DFT results

TiMn4Al8 (No. 139); MACE-MPA-0 (machine-learned potential); minimum optical phonon frequency ω_min at the Γ point (imaginary modes negative): 51.92 cm⁻¹
P2Se3 (No. 14); SevenNet-0+D3(BJ) (machine-learned potential); minimum optical phonon frequency ω_min at the Γ point (imaginary modes negative): 15.34 cm⁻¹
fluorite CaF2; DFT-PBE; minimum optical phonon frequency ω_min at the Γ point (imaginary modes negative): 229.8 cm⁻¹
ordered Hf0.75Ti0.25O2 (No. 115); DFT-PBEsol; minimum optical phonon frequency ω_min at the Γ point (imaginary modes negative): -162.2 cm⁻¹; one-third of the trace of the high-frequency dielectric tensor: 5.963; polarization-averaged long-wavelength refractive index: 2.442; linear birefringence (e-ray index minus o-ray index): -0.220
Ba2TiSnO6 (No. 139), on the lattice of Sr2TiSnO6; DFT (LDA); minimum optical phonon frequency ω_min at the Γ point (imaginary modes negative): 127.5 cm⁻¹; one-third of the trace of the high-frequency dielectric tensor: 5.169; polarization-averaged long-wavelength refractive index: 2.273; linear birefringence (e-ray index minus o-ray index): -0.002
rock-salt PbS, +0.75% biaxial strain in the (001) plane; optB86b-vdW; minimum optical phonon frequency ω_min at the Γ point (imaginary modes negative): 56.53 cm⁻¹
ZnHgTe2 (R3m), -1% biaxial strain in the (0001) plane; DFT-PBE; minimum optical phonon frequency ω_min at the Γ point (imaginary modes negative): 27.63 cm⁻¹
Ga2AlPAs2 (No. 119); PET-OMAD-S+D3(BJ) (machine-learned potential); minimum optical phonon frequency ω_min at the Γ point (imaginary modes negative): 70.48 cm⁻¹